YMgNi2Sn2 (P-3m1, No. 164), (10-12) surface by PET-MAD -> machine learning force field (MLFF) energy of nondissociative NH3 adsorption at MLFF-relaxed geometries -1.05 eV
Sc3ZrO (Cm, No. 8), (100) surface by PET-MAD -> machine learning force field (MLFF) energy of nondissociative NH3 adsorption at MLFF-relaxed geometries -0.76 eV
LaGe (Pnma, No. 62), (001) surface by PET-MAD -> machine learning force field (MLFF) energy of nondissociative NH3 adsorption at MLFF-relaxed geometries -0.85 eV